- rhombohedral LuSbO3 (R3m): r2SCAN+rVV10 net spin moment 0.00 μ_B/atom